Simulation summary

With the Bethe-Salpeter equation (on r²SCAN's bands), we obtain for NH4AgCl4 [P-4] a binding energy of the lowest singlet exciton by the Bethe-Salpeter equation of 1.423 eV, a height of the first bright exciton above the lowest singlet of 562 meV, a total oscillator strength of the first bright exciton of 0.19 per nm³, a best-polarised oscillator strength of the first bright exciton of 0.3 per nm³ and a height of the lowest singlet exciton above the lowest triplet of 290.8 meV.
With HSE06, we obtain for LiLaO(OH)2 [P2_1] a formation energy of -2.19 eV per atom.
Calculations on Li2ZnAl2 [R-3m] with r²SCAN, from the optical spectrum yield a plasma energy of the free electrons of 5.86 eV.
With r2SCAN, we obtain for Rb2ZnSiTe4 [C2] a formation energy of -0.75 eV per atom.
Calculations on CsSnF3 (cesium tin fluoride) [R3m] with r2SCAN yield a calculated band gap of 3.66 eV.
Calculations on anti-La2O3-type magnesium nitride with DD-r²SCANH yield a calculated band gap of 3.50 eV. Experimentally, Mg3N2 (anti-bixbyite, Ia-3) has a band gap of 2.8 eV.
Calculations on BaLa2O4 [Pnma] (temperature: 300) with Boltzmann equation in PET-MAD, on a structure that the potential relaxed and DFT didn't yield a mean lattice thermal conductivity at 300 K by the Boltzmann equation in a learned potential of 2.24 W/(m K), a lattice thermal conductivity in its best direction at 300 K by the Boltzmann equation in a learned potential of 3.44 W/(m K), a lattice thermal conductivity in its worst direction at 300 K by the Boltzmann equation in a learned potential of 1.55 W/(m K), a ratio of the best direction's lattice thermal conductivity to the worst's at 300 K by the Boltzmann equation in a learned potential of 2.22, a mean lattice thermal conductivity with one isotope of each element at 300 K by the Boltzmann equation in a learned potential of 2.24 W/(m K) and a mean width of the phonons, as a share of their frequency, at 300 K by the Boltzmann equation in a learned potential of 4.3 %.
With HSE06, we obtain for ZnAlSbSe [Pmn2_1] an energy above competing phases of 18 meV/atom.
With GW (G0W0@r²SCAN), we obtain for Ra2BiNbO6 [I4/m] (start: r²SCAN) a calculated band gap of 3.65 eV.
With r²SCAN+D4, we obtain for Cd2O(SO4) [C2/m] a volume of 15.0 Å³ per atom.
With at 0 K, r²SCAN, we obtain for RbMoO3F [P1] a largest clamped Pockels coefficient r of 29.56 pm/V, a largest clamped n³r over the permittivity along the field of 19.73 pm/V and a clamped n³r in the best direction of 210.1 pm/V.
With the learned potential PET-OMATPES, at its own relaxed structure and not DFT's, we obtain for Tl2NiBr6 [Fm-3m] a volume in a learned potential, at its own relaxed structure of 28.98 Å³ per atom, a formation energy in a learned potential, at its own relaxed structures of -0.675 eV per atom and an energy above rivals in a learned potential, at its own relaxed structures of 63 meV per atom.
Calculations on GaAl2 [R-3m] with a learned potential, harmonic, on a structure that the potential relaxed and DFT didn't yield a lowest optical phonon at Γ (negative if imaginary) by a learned potential of 34 cm⁻¹, a highest phonon at Γ without the LO shift by a learned potential of 311 cm⁻¹, a lowest phonon among the waves that double the cell (negative if imaginary) by a learned potential of 22 cm⁻¹, a most imaginary phonon (negative, or 0 if there is none) by a learned potential of 0 cm⁻¹, a top of the phonon spectrum by a learned potential of 311 cm⁻¹ and a mean phonon frequency by a learned potential of 171 cm⁻¹.
With r²SCAN+rVV10, we obtain for LiCuThI6 [R3] a density-of-states mass of the holes of 5.22 mₑ, a holes' distance to the next band at their edge of 0.01 eV, a holes' least distance to the next band, among the states near their edge of 0.00 eV and a mean hole mass within the layers of 1.51 mₑ.
Calculations on Mn3Pd3Ge2As [P-62m] with r2SCAN yield a density of 8.34 g/cm³, an energy above competing phases of 62 meV/atom, a cohesive energy of 4.01 eV/atom and a states at Fermi level of 0.43 per eV per atom.
Calculations on Rb2AgVS4 [Fddd] with r²SCAN+rVV10 yield a magnetic moment of 0.00 μB per atom.
With PBEsol, we obtain for Na2MgPdH6 [Fm-3m] a formation energy of -0.20 eV per atom.
With phonons alone in PBEsol, at 300 K, we obtain for Zr2Sb [I4/mmm] a mean free path of electrons at 300 K of 3.8 nm.
Calculations on PdP2 (palladium diphosphide) [C2/c] with r2SCAN yield a volume of 16.9 Å³ per atom.
With r²SCAN+rVV10, we obtain for La2RuI [P6_3/mmc] a formation energy of -0.87 eV per atom.
Calculations on Hg3ZnSe2Cl4 [Cmc2_1] with r2SCAN yield a formation energy of -0.81 eV per atom.
With r2SCAN, we obtain for LiCuSe [Pca2_1] a density of 4.76 g/cm³ and a cohesive energy of 3.37 eV/atom.
With r²SCAN+rVV10, we obtain for LaNiSb [P63/mmc] a magnetic moment of 0.00 μB per atom.
Calculations on TlAuS [Pmma] with r2SCAN yield an electron-phonon coupling λ with 0.1 electrons per atom in r2SCAN of 0.81, a logarithmic mean energy of the phonons that couple with 0.1 electrons per atom in r2SCAN of 4.4 meV, a superconducting temperature by anisotropic theory with 0.1 electrons per atom in r2SCAN of 2.3 K and a superconducting temperature with 0.1 electrons per atom in r2SCAN of 2.2 K.